Computed values

Task: estimate the r2SCAN+rVV10 result for K2Ag3BH4 [P-3].
Answer: least plasma energy over polarisations 0.07 eV, share of sunlight that a flat surface absorbs 33 %, plasmonic quality −ε1/ε2 at 633 nm 0.56, reflectance at 633 nm 71 %, transmittance of daylight through a film 10 nm thick 79 % and contrast of the reflectance between polarisations at 633 nm 60 points

Q: What does r2SCAN give for ReO2F [Imma] (wavelength: 633, thickness: 10)?
A: The least plasma energy over polarisations is 3.49 eV, the width of the clear window above the lowest plasmon is 0.46 eV, the reflectance at 633 nm is 66 %, the plasmonic quality −ε1/ε2 at 633 nm is 1.46, the lightness L* is 85 and the redness a* is -3.

Task: estimate the r2SCAN result for La4InAl3 intermetallic [Amm2] (wavelength: 633, thickness: 10).
Answer: least plasma energy over polarisations 1.99 eV, reflectance at 633 nm 60 %, plasmonic quality −ε1/ε2 at 633 nm 0.14, lightness L* 82, redness a* 0.00 and yellowness b* 0.00

Task: estimate the r2SCAN result for yttrium thallium germanide (Y2TlGe2) [P4/mbm] (wavelength: 390, thickness: 10).
Answer: least plasma energy over polarisations 3.40 eV, reflectance at 390 nm 54 %, plasmonic quality −ε1/ε2 at 390 nm 0.19, lightness L* 78, redness a* 0.00 and yellowness b* 4

Task: estimate the r2SCAN+rVV10 result for Hf4CN2S2 [P-3m1].
Answer: least plasma energy over polarisations 1.28 eV, share of sunlight that a flat surface absorbs 45 %, plasmonic quality −ε1/ε2 at 633 nm 1.67, reflectance at 633 nm 47 %, transmittance of daylight through a film 10 nm thick 69 % and contrast of the reflectance between polarisations at 633 nm 65 points

Task: estimate the r2SCAN result for Rb2AuTl intermetallic [I4/mmm].
Answer: least plasma energy over polarisations 1.94 eV, share of sunlight that a flat surface absorbs 61 %, plasmonic quality −ε1/ε2 at 633 nm 0.00, reflectance at 633 nm 23 %, transmittance of daylight through a film 10 nm thick 63 % and contrast of the reflectance between polarisations at 633 nm 26 points

Task: estimate the PBEsol result for barium beryllium phosphide (BaBeP) [P-6m2] (wavelength: 800, thickness: 10).
Answer: least plasma energy over polarisations 2.70 eV, reflectance at 800 nm 37 %, plasmonic quality −ε1/ε2 at 800 nm 0.00, lightness L* 64, redness a* 4 and yellowness b* 14

Q: What does r2SCAN give for SrWO2N [Pmma]?
A: The least plasma energy over polarisations is 3.41 eV, the share of sunlight that a flat surface absorbs is 51 %, the plasmonic quality −ε1/ε2 at 633 nm is 0.22 and the reflectance at 633 nm is 54 %.

Task: estimate the r2SCAN+rVV10 result for LuRh3B2 [P6/mmm] (wavelength: 633, thickness: 10).
Answer: least plasma energy over polarisations 2.86 eV, reflectance at 633 nm 57 %, plasmonic quality −ε1/ε2 at 633 nm 0.07, lightness L* 78, redness a* 0.00 and yellowness b* 6

Task: estimate the PBE result for Pt2InAl [I4/mcm] (wavelength: 633, thickness: 10).
Answer: least plasma energy over polarisations 6.20 eV, reflectance at 633 nm 57 %, plasmonic quality −ε1/ε2 at 633 nm 0.30, lightness L* 81, redness a* -2 and yellowness b* 3

Q: What does r2SCAN+rVV10 give for potassium copper telluride (KCuTe2) [I4/mmm]?
A: The least plasma energy over polarisations is 0.30 eV, the share of sunlight that a flat surface absorbs is 43 %, the plasmonic quality −ε1/ε2 at 633 nm is 1.33 and the reflectance at 633 nm is 61 %.

Task: estimate the r2SCAN result for strontium copper silicide (SrCu2Si) [R-3m].
Answer: least plasma energy over polarisations 3.32 eV, share of sunlight that a flat surface absorbs 43 %, plasmonic quality −ε1/ε2 at 555 nm 0.73, reflectance at 555 nm 61 %, transmittance of daylight through a film 10 nm thick 42 % and contrast of the reflectance between polarisations at 555 nm 18 points

Q: What does PBEsol give for Li2AgSn2 [I41/amd] (wavelength: 633, thickness: 10)?
A: The least plasma energy over polarisations is 3.95 eV, the ratio of the second-greatest to the greatest of the three principal plasma energies is 1, the reflectance at 633 nm is 38 %, the plasmonic quality −ε1/ε2 at 633 nm is 0.00, the lightness L* is 69 and the redness a* is 0.00.

Q: What does r2SCAN+rVV10 give for calcium indium selenide (CaInSe) [P4/nmm]?
A: The least plasma energy over polarisations is 1.72 eV, the share of sunlight that a flat surface absorbs is 45 %, the plasmonic quality −ε1/ε2 at 633 nm is 0.50, the reflectance at 633 nm is 59 %, the transmittance of daylight through a film 10 nm thick is 74 % and the contrast of the reflectance between polarisations at 633 nm is 49 points.

Task: estimate the r2SCAN+rVV10 result for AgSb5Te4 [R-3m].
Answer: least plasma energy over polarisations 4.33 eV and mean ε2 of the transitions between bands from 800 to 2500 nm 89.9

Q: What does PBEsol give for CaLuPd2 [Fm-3m] (wavelength: 633, thickness: 10)?
A: The least plasma energy over polarisations is 6.15 eV, the reflectance at 633 nm is 69 %, the plasmonic quality −ε1/ε2 at 633 nm is 1.27, the lightness L* is 79, the redness a* is 5 and the yellowness b* is 19.

Q: What does PBEsol give for Ti2CdC MAX phase (wavelength: 800, thickness: 10)?
A: The least plasma energy over polarisations is 2.16 eV, the ratio of the second-greatest to the greatest of the three principal plasma energies is 1, the reflectance at 800 nm is 54 %, the plasmonic quality −ε1/ε2 at 800 nm is 0.00, the lightness L* is 71 and the redness a* is -1.

Task: estimate the PBEsol result for TiNbMo4 intermetallic [P4/mmm] (wavelength: 633, thickness: 10).
Answer: least plasma energy over polarisations 5.41 eV, ratio of the second-greatest to the greatest of the three principal plasma energies 1, reflectance at 633 nm 61 %, plasmonic quality −ε1/ε2 at 633 nm 0.03, lightness L* 83 and redness a* -2

Task: estimate the PBE result for BaCa2Au4 [Immm] (wavelength: 633, thickness: 10).
Answer: least plasma energy over polarisations 3.20 eV, reflectance at 633 nm 56 %, plasmonic quality −ε1/ε2 at 633 nm 0.42, lightness L* 78, redness a* 0.00 and yellowness b* 10

Q: What does r2SCAN+rVV10 give for Ca2Tl2N [P-3m1] (wavelength: 633, thickness: 10)?
A: The least plasma energy over polarisations is 0.34 eV, the reflectance at 633 nm is 59 %, the plasmonic quality −ε1/ε2 at 633 nm is 0.00, the lightness L* is 81, the redness a* is -3 and the yellowness b* is 1.

Q: What does PBEsol give for BaCaPt intermetallic [Pnma] (wavelength: 633, thickness: 10)?
A: The least plasma energy over polarisations is 2.14 eV, the width of the clear window above the lowest plasmon is 0.00 eV, the reflectance at 633 nm is 60 %, the plasmonic quality −ε1/ε2 at 633 nm is 0.62, the lightness L* is 76 and the redness a* is 4.

Task: estimate the r2SCAN result for Lu2BN2 [Cmcm].
Answer: least plasma energy over polarisations 0.83 eV, share of sunlight that a flat surface absorbs 66 %, plasmonic quality −ε1/ε2 at 633 nm 0.00, reflectance at 633 nm 22 % and transmittance of daylight through a film 10 nm thick 62 %

Q: What does r2SCAN+rVV10 give for Hg2AuSbF6 [P-31m]?
A: The least plasma energy over polarisations is 0.09 eV, the share of sunlight that a flat surface absorbs is 40 %, the plasmonic quality −ε1/ε2 at 633 nm is 6.92 and the reflectance at 633 nm is 65 %.

Q: What does PBEsol give for LiCaCd intermetallic [Imm2] (wavelength: 633, thickness: 10)?
A: The least plasma energy over polarisations is 3.70 eV, the ratio of the second-greatest to the greatest of the three principal plasma energies is 0.95, the reflectance at 633 nm is 80 %, the plasmonic quality −ε1/ε2 at 633 nm is 2.10, the lightness L* is 90 and the redness a* is -1.

Q: What does PBEsol give for copper sulfide (Cu3S8) [R-3] (wavelength: 633, thickness: 200)?
A: The least plasma energy over polarisations is 4.12 eV, the ratio of the second-greatest to the greatest of the three principal plasma energies is 1, the reflectance at 633 nm is 21 %, the plasmonic quality −ε1/ε2 at 633 nm is 0.00, the lightness L* is 47 and the redness a* is 12.

Q: What does r2SCAN give for LiMgIrSn intermetallic [F-43m]?
A: The least plasma energy over polarisations is 6.66 eV, the share of sunlight that a flat surface absorbs is 34 %, the plasmonic quality −ε1/ε2 at 250 nm is 0.00, the reflectance at 250 nm is 32 %, the transmittance of daylight through a film 10 nm thick is 43 % and the contrast of the reflectance between polarisations at 250 nm is 0 points.

Q: What does r2SCAN give for scandium titanium rhodium phosphide (ScTiRh5P2) [P4/mmm] (wavelength: 405, thickness: 10)?
A: The least plasma energy over polarisations is 2.87 eV, the reflectance at 405 nm is 59 %, the plasmonic quality −ε1/ε2 at 405 nm is 0.25, the lightness L* is 82, the redness a* is 1 and the yellowness b* is 0.00.

Q: What does r2SCAN give for KNaCu4S4 [P2/m]?
A: The least plasma energy over polarisations is 0.62 eV, the share of sunlight that a flat surface absorbs is 65 % and the ratio of the second-greatest to the greatest of the three principal plasma energies is 0.65.

Task: estimate the r2SCAN result for RbK7ZnSn intermetallic [P3m1] (wavelength: 633, thickness: 10).
Answer: least plasma energy over polarisations 1.33 eV, ratio of the second-greatest to the greatest of the three principal plasma energies 1, width of the clear window above the lowest plasmon 0.06 eV, reflectance at 633 nm 67 %, plasmonic quality −ε1/ε2 at 633 nm 1.98 and lightness L* 71

Task: estimate the r2SCAN+rVV10 result for Li2BaBi2 intermetallic [I4/mmm].
Answer: least plasma energy over polarisations 1.25 eV and share of sunlight that a flat surface absorbs 49 %

Q: What does PBEsol give for SrCaHg2 intermetallic [Fm-3m] (wavelength: 633, thickness: 10)?
A: The least plasma energy over polarisations is 5.41 eV, the width of the clear window above the lowest plasmon is 0.00 eV, the reflectance at 633 nm is 67 %, the plasmonic quality −ε1/ε2 at 633 nm is 0.95, the lightness L* is 85 and the redness a* is -1.

Task: estimate the r2SCAN result for strontium calcium copper oxide (SrCaCu2O4) [Amm2].
Answer: least plasma energy over polarisations 0.20 eV, share of sunlight that a flat surface absorbs 64 %, plasmonic quality −ε1/ε2 at 633 nm 0.00, reflectance at 633 nm 40 % and contrast of the reflectance between polarisations at 633 nm 78 points